Calculated properties

We ran r2SCAN-D4//ωB97X-D3(BJ) on the gas-phase dissociative electron attachment e⁻ + Ti(C5Me5)(OMe)3 → Ti(C5Me5)(OMe)2 + OCH3⁻ (remark: not checked against measurements) and found that its thermochemical threshold energy at 0 K is 2.34 eV.
We ran TASK on a regular Si-Si bond near the interface of SiO2 on Si(001) under 1.5% biaxial tension (1.6 Å into Si from interface 1, site bonded to 1 O and 3 Si) (remark: one site in one model; shallow levels aren't counted) and found that its stable charge across the gap of Si is 0.00 e.